First-principles data

An O atom (bonded to 4 In at 2.15 to 2.30 Å) in amorphous multicomponent oxide with In, Ga and Zn cations in a mole ratio of 3:1:2 (melt-quench model no. 4, without defects) was studied in HSE06 on r2SCAN geometries (remark: such values missed their lab check; a learned potential made the glass), where its oxygen-17 quadrupolar coupling C_Q equals -1.64 MHz.
Within scalar-relativistic LDA, an isolated pair of neutral P and Co atoms (lowest electronic state found, classical scattering by the repulsive part of the potential, by centre-of-mass energy) (remark: not checked against measurements) is found to have a momentum-transfer cross section at 100 eV of 2.77 Å², a momentum-transfer cross section at 300 eV of 1.73 Å², a momentum-transfer cross section at 1000 eV of 0.877 Å² and a momentum-transfer cross section at 3000 eV of 0.409 Å².
Within DD-r2SCAN, interstitial Pt in GaN (M_tot = 1 μ_B at q = +1, M_tot = 0 μ_B at q = 0) (remark: such barriers missed their lab check, and real ones can be far lower) is found to have a classical electron trapping barrier from configuration-coordinate potential energy curves, defect charge +1 before capture of 0.55 eV, a Marcus-theory energy barrier to electron capture, initial charge +1 of 0.91 eV and an Eb (Marcus), hole capture, q = 0 of 0.17 eV.
an isolated Si⁰–Rb⁰ atom pair (lowest-energy state found, ratio of the interatomic potential to the unscreened nuclear repulsion) was studied in scalar-relativistic r2SCAN (remark: not checked against measurements), where its screening function at r = 1.1 Å equals 0.0114, its screening function at r = 1.2 Å equals 0.00847, its screening function at r = 1.3 Å equals 0.00624, its screening function at r = 1.4 Å equals 0.00457, its screening function at r = 1.5 Å equals 0.00335 and its screening function at r = 1.6 Å equals 0.00246.
the gas-phase reaction SiF3(OMe) → SiF3 + OMe was studied in a collision-limit estimate on PBE0-D3(BJ) (remark: not checked against measurements), where its maximum possible log10 k∞ at 200 °C, k∞ in s⁻¹ equals -35.7, its maximum possible log10 k∞ at 300 °C, k∞ in s⁻¹ equals -26.2 and its maximum possible log10 k∞ at 400 °C, k∞ in s⁻¹ equals -19.5.
A surface Si atom (bonded to Si and 4 Ti, and to Al of the adsorbate; 0.2 Å below the adsorbate-free surface's top heavy atom) beside reacted AlMe2Cl (inserted into a surface bond) on clean (001) face of TiSi2 in the C54 structure (θ = 0.64 nm⁻²) was studied in r2SCAN ΔSCF on r2SCAN+rVV10 geometries (remark: its lab check passed, but had no case like this; the thin slab distorts; the surface is metastable, as it has a lower form; other products may be lower), where its Si 2p3/2 XPS peak position on a Fermi-referenced binding-energy scale calibrated with one measured line equals 98.81 eV, its Si 2p3/2 binding energy shift relative to the substrate peak equals -0.16 eV, its initial-state contribution to the substrate-referenced silicon 2p3/2 binding-energy shift equals -0.05 eV and its core-hole screening contribution to the Si 2p3/2 BE shift relative to the substrate signal equals -0.11 eV.
Within HSE06 on r2SCAN geometries, the nearest metal to an H on metal at an O vacancy holding two H (charge 0) in amorphous multicomponent oxide with In, Ga and Zn cations in a mole ratio of 2:1:2 (remark: such values missed their lab check, which had only other elements; a learned potential made the glass; some sites include a lasting rearrangement of the glass) is found to have a ¹¹⁵In C_Q magnitude (mean of 4 In sites) of 270 MHz, a min. absolute ¹¹⁵In QCC (C_Q, 4 In sites) of 122 MHz, a max. absolute ¹¹⁵In QCC (C_Q, 4 In sites) of 493 MHz and a spread (1 s.d.) in the absolute value of the nuclear quadrupole coupling constant C_Q of ¹¹⁵In among 4 sites where the atom is indium of 158 MHz.
Within PBEsol on r2SCAN geometries, a substitutional Ru impurity at the B site in hexagonal ZrB2 (P6/mmm) (remark: not checked against measurements; may not be converged with the cell's size) is found to have a heat of solution of ruthenium (references: bulk Ru and bulk B) of 5.92 eV.
Within PBE0-D3(BJ)//ωB97X-D3(BJ), the gas-phase ion-pair formation e⁻ + AgCl(CNMe) → AgCl⁻ + CNMe⁺ + e⁻ (CNMe: methyl isocyanide) (remark: not checked against measurements) is found to have a 0 K thermochemical threshold energy of 11.34 eV.
A surface Co atom (bonded to 9 Co, and to Cl of the adsorbate; 0.1 Å above the adsorbate-free surface's top heavy atom; one of 7 alike) beside reacted Si2Cl6 (split into Cl3Si2 (on Co) and 3 × Cl (on Co)) on Co(0001) (clean surface) (θ = 1.19 nm⁻²) was studied in r2SCAN+rVV10 (remark: other products may be lower), where its shortest Co–Co bond equals 2.41 Å, its maximum bond distance r_max(Co–Co) equals 2.52 Å and its substrate–adsorbate bond distance d(Co–Cl) equals 2.37 Å.
A Zn atom (bonded to 4 O; 2.56 Å from the defect) at an O vacancy holding one H (charge +1; as H on metal; the missing O was bonded to 2 Ga and 1 Zn; nearest metals Zn at 2.0 Å, Ga at 2.5 Å, Ga at 3.3 Å, In at 3.6 Å and In at 3.7 Å) in low-density a-InGaZnO4 (ρ = 4.75 g/cm³) was studied in HSE06 on r2SCAN geometries (remark: such values missed their lab check; a learned potential made the glass; includes a lasting rearrangement of the glass), where its ⁶⁷Zn NMR quadrupolar coupling parameter C_Q equals 30.0 MHz.
Within PBEsol (partly with r2SCAN force constants) + T-matrix and Boltzmann transport, a substitutional Sb impurity at the As site in AlAs (uncharged defects, concentration 1×10^20 cm^-3) (remark: the same calculation in r2SCAN missed its lab check) is found to have a relative decrease in lattice thermal conductivity κL at 300 K of 40 % and a Δ(1/κ) at 300 K of 9.5 m K/kW.
A C atom (bonded to 2 H and 2 C; one of 2 alike) of intact adsorbed tricarbonyl(1,3-cyclohexadiene)ruthenium on Ru(0001) (clean surface) (θ = 0.99 nm⁻²) was studied in r2SCAN ΔSCF on r2SCAN+rVV10 geometries (remark: not checked against measurements; at best metastable, as a reacted form is lower), where its initial-state part of the C 1s shift (relative to C bonded to 2 H and 2 C in gaseous Ru(chd)(CO)3, after adding the adsorbate-free surface's work function) equals 0.65 eV.
an isolated pair of neutral Y and In atoms (lowest electronic state found) was studied in scalar-relativistic r2SCAN, where its ΔE from the lowest to the next-lowest electronic configuration found at R = 0.3 Å equals 0.21 eV, its ΔE from the lowest to the next-lowest electronic configuration found at R = 0.35 Å equals 0.27 eV, its ΔE from the lowest to the next-lowest electronic configuration found at R = 0.4 Å equals 0.46 eV, its ΔE from the lowest to the next-lowest electronic configuration found at R = 0.45 Å equals 0.56 eV, its ΔE from the lowest to the next-lowest electronic configuration found at R = 0.5 Å equals 0.03 eV and its ΔE from the lowest to the next-lowest electronic configuration found at R = 0.7 Å equals 0.42 eV.
Within DFT (r2SCAN), an In atom (bonded to 6 O; 3.42 Å from the defect) at interstitial H (charge -1; as H on metal; nearest metals In at 1.7 Å, In at 2.1 Å, In at 3.1 Å, Ga at 3.2 Å and Ga at 3.4 Å) in amorphous multicomponent oxide with In, Ga and Zn cations in a mole ratio of 4:1:1 (remark: not checked against measurements; a learned potential made the glass; usually not the lowest form at this charge; without the cell's charged background, about 0.2 eV higher per unit of positive charge; with the core hole its sign may differ) is found to have an initial-state chemical shift of the In 1s binding energy from its mean in the defect-free film of -0.24 eV and an initial-state ΔBE(In 1s) vs. the same atom without the defect of -0.13 eV.
Within r2SCAN+rVV10, the reaction Ru(chd)(CO)3 → Ru(chd)(CO)2* + CO (Ru(chd)(CO)3 = tricarbonyl(1,3-cyclohexadiene)ruthenium) on OH-terminated amorphous HfO2 (6.7 OH nm⁻²) (1.19 nm² of surface per supercell) (remark: not checked against measurements; one patch of a glass that a learned potential made) is found to have an energy of the adsorbed products relative to the separated reactants of 0.12 eV, a ΔE, separated reactants → separated products of 0.27 eV and a product desorption energy of 0.14 eV.
Oxygen atoms inserted at random interstitial positions in orthorhombic Ni2Si (Pnma) (concentration of 12.0 per 100 host sites) was studied in r2SCAN on PBEsol geometries (remark: a cell changed shape, which a film might not allow; not fully relaxed), where its DOS at EF equals 0.37 states/(eV atom).
Within PBE0-D3(BJ)//ωB97X-D3(BJ), the gas-phase dissociative electron attachment e⁻ + ZrClI → ZrCl⁻ + I (remark: not checked against measurements) is found to have a 0 K thermochemical threshold energy of 2.90 eV.
beryllium-doped ZrO2 in the polar Pca2_1 phase, Be on 9.38% of cation sites with compensating V_O on 4.69% of O sites (zero stress, single Zr29Be3O61 SQS, single domain, axis 1 ∥ long axis, axis 3 ∥ P (fluorite reference)) was studied in DFT (PBEsol) (remark: not checked against measurements; a more distorted form of the stress-free polar phase is lower), where its piezoelectric coefficient e33 equals -0.05 C m⁻², its piezoelectric coefficient e31 equals -0.08 C m⁻², its piezoelectric coefficient e32 equals -0.40 C m⁻², its piezoelectric coefficient e15 equals 0.09 C m⁻² and its piezoelectric coefficient e24 equals 0.61 C m⁻².
Within r2SCAN + Boltzmann transport with a constant mean free path, tetragonal LaI2 (I4/mmm) (r2SCAN-relaxed structure) (remark: not checked against measurements; without dispersion, so weakly bound layers or chains may lie too far apart) is found to have a transverse orbital magnetoresistance ratio averaged over three axes for field times mean free path of 100 T nm of 0.27 %, a transverse orbital magnetoresistance ratio averaged over three axes for field times mean free path of 1000 T nm of 17 %, a longitudinal orbital MR (three-axis average, field × mean free path = 100 T nm) of 0.29 % and a longitudinal orbital MR (three-axis average, field × mean free path = 1000 T nm) of 17 %.
Within DFT (r2SCAN), cubic Ge (Fd-3m) (under equibiaxial tensile strain in the (111) plane, relaxed along the normal) is found to have a lowest normal-mode frequency of a small supercell at biaxial strain ε = 16% (centre-of-mass translations omitted, negative for an unstable mode) of 1.90 THz.
Within DFT (r2SCAN), a substitutional Rh impurity at the Si site in zinc-blende SiC (global-minimum configuration found for each charge state) (remark: the spin is unsure; one charge would lose its carrier to a band; not checked against measurements) is found to have an acceptor level (0/1−) above Ev of 1.85 eV, a linear pressure coefficient of ε(0/-1) − E_VBM of 6 meV/GPa and a pressure coefficient of the (0/-1) transition level relative to the conduction band, as depth below the CBM of -8 meV/GPa.
One Kr atom in amorphous SiO2 of low density (at one cell's lowest site, centred 3.53 Å from the nearest atom of the undisturbed glass, closest contact Kr to O 3.54 Å) was studied in r2SCAN+rVV10 (remark: not checked against measurements; the glass is a bond-switching model), where its solution energy (relative to the free gas, negative if bound) equals -0.29 eV and its zero-point vibrational energy (ZPVE) correction to the solution energy equals 0.01 eV.
An N atom (bonded to 2 C and Mo; accepting an H bond from O; one of 2 alike) of intact adsorbed Mo(NMe2)4 on amorphous Al2O3 with a surface OH density of 7.2 nm⁻² (θ = 0.90 nm⁻²) was studied in r2SCAN+rVV10 (remark: one small patch, and a learned potential made the glass; the surface is metastable, as it has a lower form; at best metastable, as a reacted form is lower), where its nitrogen–carbon bond length equals 1.46 Å, its nitrogen–molybdenum bond length equals 1.97 Å, its H···A hydrogen-bond length (accepted from O) equals 2.35 Å and its vertical distance above the highest heavy atom of the adsorbate-free surface equals 1.8 Å.